Measurements on BiSeI (Pnma) find a density of 7.16 g/cm³ (298 K, X-ray). With r²SCAN+rVV10, we obtain for BiSeI (space group No. 11) a ρ of 6.35 g/cm^3, an energy above the lowest-energy combination of other phases of 27 meV per atom and an atomisation energy per atom of 2.70 eV/atom.
With DFT-r2SCAN, we obtain for NaSr4B3N6 (space group No. 229) (gap: HSE06, wavelength: 589, thickness: 500) a calculated Kane energy at the minimum direct band gap of 0.00 eV.
With optB86b-vdW, we obtain for PbPtI6 (space group No. 149) a ρ of 5.88 g/cm^3 and an energy above the lowest-energy combination of other phases of 51 meV per atom.
Calculations on SrIrGe3 (space group No. 107) with phonons alone in r²SCAN, at 300 K yield a r2SCAN electron mean free path at 300 K of 8.0 nm.